Calculated properties

Formula; Space group; Case; Functional; Remark; Area fraction of {001} facets in the Wulff shape [%]
stannite SnCdAg2S4; -; face: (0 0 1); r2SCAN+rVV10; -; 29
tetragonal ordered Zr0.75Ti0.25O2; #121; -; DFT-r2SCAN; -; 8.3
tetragonal BiZn2Y5; #140; -; r2SCAN+rVV10; -; 11.3
tetragonal Cr2Nd2BaO7; #139; -; DFT-r2SCAN; -; 32.6
tetragonal Th3Ge2; #127; -; DFT-r2SCAN; -; 1.2
NiTa2O6; P42/mnm; -; DFT-r2SCAN; -; 5.7
tetragonal Ag2KPS4; #121; -; r2SCAN+rVV10; -; 11.6
tetragonal BiLa2O2; #139; -; DFT-r2SCAN; -; 0.0
tetragonal BiGa2As; #115; -; r2SCAN+rVV10; -; 0.0
tetragonal BiIn2Sb; #122; -; r2SCAN+rVV10; -; 1
Cs2PdAuBr6; I4/mmm; -; r2SCAN+rVV10; with most of the surface rearranged; 5.2
bilayer Ruddlesden-Popper Mo2Sr3O7; -; face: (0 0 1); DFT-PBEsol; -; 38.6
tetragonal BiAl2Sb; #122; -; r2SCAN+rVV10; -; 0.0
hexagonal Ti3InN2; #194; face: (0 0 1); DFT-r2SCAN; -; 15
Cu3SbSe4; I-42m; -; r2SCAN+rVV10; -; 2.5
stannite SnBeCu2Se4; -; -; r2SCAN+rVV10; -; 14
tetragonal ordered Mg0.25Cd0.75Se; #121; face: (0 0 1); r2SCAN+rVV10; -; 3
tetragonal ordered Cd0.5Zn0.5S; #115; -; r2SCAN+rVV10; -; 0.7
tetragonal GaZn2NaSe4; #121; -; r2SCAN+rVV10; -; 1.2
tetragonal Ga4As3Se; #121; -; r2SCAN+rVV10; -; 7.8
stannite-type InZn2CuSe4; -; -; r2SCAN+rVV10; -; 2.5
tetragonal rubidium tetraperoxotantalate; #121; -; r2SCAN+rVV10; -; 6.8
tetragonal In4PtLi; #140; -; r2SCAN+rVV10; -; 9.8
anti-Ruddlesden–Popper Ca4As2O; -; -; DFT-r2SCAN; -; 33.1